When an O atom (bonded to 4 In; 3.73 Å from the defect) at interstitial H (charge -1; as H on metal; nearest metals In at 1.8 Å, In at 2.0 Å, Ga at 2.8 Å, In at 3.0 Å and Ga at 3.7 Å) in indium gallium oxide (amorphous, 3 In per 1 Ga) is calculated with HSE06 on r²SCAN geometries (remark: such values missed their lab check; a learned potential made the glass; usually not the lowest form at this charge), the NQCC C_Q for ¹⁷O is -1.66 MHz. We ran RPBE ΔSCF on r²SCAN+rVV10 geometries on a surface O atom (bonded to 3 Ru, and to Mo of the adsorbate; level with the adsorbate-free surface's top heavy atom) beside intact adsorbed MoOCl4 on Ru(0001)-(2×2) with 0.25 ML of O in hcp sites (θ = 0.99 nm⁻²) (remark: its lab check passed, but had no case like this; at best metastable, as a reacted form is lower) and found that its BE(O 1s) relative to the Fermi edge with single-line experimental calibration is 530.97 eV. When the cyclic adsorbate cyclo[C(CHCH$_{2}$)CHCHCHCHCH] on a Mo(321) slab is calculated with detailed balance with unit sticking on RPBE//rev-vdW-DF2 (remark: the same calculation in rev-vdW-DF2 missed its lab check on binding energies), the log10(k$_{des}$/s⁻¹) at 200 °C is -1.4, the log10(k$_{des}$/s⁻¹) at 300 °C is 2.3 and the log10(k$_{des}$/s⁻¹) at 400 °C is 4.9. We ran r2SCAN meta-GGA on cleavage on the (110) plane of RuAl (space group Pm-3m) (cut between atomic planes 2.11 Å apart, with Ru and Al outermost on both sides) (remark: r2SCAN probably overstates the clean faces' magnetism) and found that its normal traction T$_{n}$ at rigid opening δ = 0.15 Å is 19.2 GPa, its normal traction T$_{n}$ at rigid opening δ = 0.3 Å is 30.0 GPa, its normal traction T$_{n}$ at rigid opening δ = 0.45 Å is 34.6 GPa, its normal traction T$_{n}$ at rigid opening δ = 0.55 Å is 35.4 GPa, its normal traction T$_{n}$ at rigid opening δ = 0.6 Å is 35.2 GPa and its normal traction T$_{n}$ at rigid opening δ = 0.8 Å is 31.9 GPa. We ran harmonic transition-state theory on RPBE//rev-vdW-DF2 on the elementary step CH$_{3}$CHCH* → CH$_{3}$CCH* + H* at the Al/Ni-terminated (110) surface of NiAl and found that its base-10 logarithm of the forward reaction rate constant in s⁻¹ at 200 °C is 5.4, its base-10 logarithm of the forward reaction rate constant in s⁻¹ at 300 °C is 6.7, its base-10 logarithm of the forward reaction rate constant in s⁻¹ at 400 °C is 7.6 and its log10 of the reverse rate constant in s⁻¹ at 300 °C, per site at unit coverages is 3.8. We ran HSE06 hybrid DFT on the Va$_{\mathrm{Si}}$–O$_{\mathrm{C}}$ complex in 4H-silicon carbide (space group #186) (most favourable atomic arrangement for each defect charge) (remark: not checked against measurements) and found that its change in charged-state formation energy at E$_{F}$ = VBM, q = +1, hydrostatic ΔV/V = -1.5% is 8 meV, its change in charged-state formation energy at E$_{F}$ = VBM, q = +1, hydrostatic ΔV/V = +1.5% is -21 meV, its E$_{form}$(ε$_{biax}$ = -2%) − E$_{form}$(ε$_{biax}$ = 0), (001) plane, q = +1, E$_{F}$ = E$_{V}$ is 87 meV, its E$_{form}$(ε$_{biax}$ = +2%) − E$_{form}$(ε$_{biax}$ = 0), (001) plane, q = +1, E$_{F}$ = E$_{V}$ is -71 meV, its E$_{form}$(ε = -1%) − E$_{form}$(ε = 0), uniaxial σ ∥ [100], q = +1, E$_{F}$ = E$_{V}$, lowest-energy orientation is 11 meV and its E$_{form}$(ε = +1%) − E$_{form}$(ε = 0), uniaxial σ ∥ [100], q = +1, E$_{F}$ = E$_{V}$, lowest-energy orientation is -19 meV. We ran ωB97M-V//ωB97X-D3(BJ) on NSi$_{2}$H$_{6}$ elimination from gaseous SiH$_{3}$(NSi$_{2}$H$_{6}$)⁺ yielding SiH$_{3}$⁺ (remark: not checked against measurements) and found that its dissociation energy (T = 0 K) is 3.51 eV. When a free-standing (001) film of 6 cation layers cut from polar orthorhombic (Pca21) ZrO2 (polar axis c, with 2 H2O taken up on each face per 27 Å² cell, faces named by its polarization as cut) is calculated with r²SCAN+rVV10 (remark: not checked against measurements; the film left that phase as it relaxed, and what it became depends on the search), the average metal–oxygen bond distance for O bonded to 3 cations at the positively poled surface is 2.10 Å, the mean Bader charge q$_{B}$ of μ_3-O at the surface on the positive side of the polarization is -1.31 e, the d$_{avg}$(OH–cation) for 2-fold coordination at the positive polar surface is 2.21 Å and the average net Bader charge of 2-fold cation-coordinated OH at the positive polar surface is -0.70 e. We ran HSE06-D3//r²SCAN+rVV10 on CHF3 adsorbed on hydroxylated anatase TiO2(001), with 4.7 terminal OH per nm² (coverage 0.78 per nm², intact) (remark: not checked against measurements; the real surface's reconstruction is left out) and found that its binding energy to the surface (negative if bound) is -0.32 eV. We ran r²SCAN+rVV10 on the reaction Si-N + HCl → Si-Cl + H-N of one molecule with one Si-N bond in Si$_{40}$O$_{40}$N$_{18}$C$_{10}$H$_{14}$ model of amorphous SiOCN with 11 at.% hydrogen (attack on Si bonded to 2 O and 2 N, at one 1.69 Å bond chosen for a low-energy TS, the leaving N linked to 1 H and 2 Si with angles of 117° and 135° to that bond) (remark: the glass is a bond-switching model) and found that its zero-point correction ΔE$_{ZPE}$ for the intact molecule adjacent to the bond before reaction (vs. isolated molecule and pristine glass) is 0.05 eV. We ran ωB97M-V//r²SCAN+rVV10 on thiophene adsorbed on amorphous Si3N4 with 4.3 NH2 and 4.3 NH per nm² (0.86 intact molecules per nm²) (remark: not checked against measurements; one small patch, and a learned potential made the glass; the surface is metastable, as it has a lower form) and found that its binding energy to the surface (negative if bound) is -0.61 eV. When an O atom (bonded to Si and Cl of the surface) of reacted atomic O (turned into ClO (with Cl from the slab, on Si)) on α-cristobalite SiO$_{2}$(101) surface with 4.9 Cl atoms per nm² (θ = 0.61 nm⁻²) is calculated with r²SCAN ΔSCF on r²SCAN+rVV10 geometries (remark: its lab check passed, but had no case like this; other products may be lower; less sure, as electrons probably drifted into a level that the hole pulls down), the O 1s XPS peak position on a binding-energy scale zeroed at the adsorbate-free surface's vacuum level and calibrated with one measured line is 539.34 eV, the O 1s CLS relative to the substrate component is 0.89 eV and the screening component of the substrate-referenced oxygen 1s binding-energy shift is -0.18 eV.